Computed values

Crystal	Symmetry	Case	Method	Theoretical energy of the lowest unoccupied state relative to the highest occupied state [eV]
B1 CdSe	-	-	DFT-PBEsol	0.000
In$_{8}$P$_{5}$As$_{3}$	Cm, #8	$\mathrm{Ga_{In}}$ (site 4 of 6), x_Ga = 6.25%	DFT (LDA)	0.015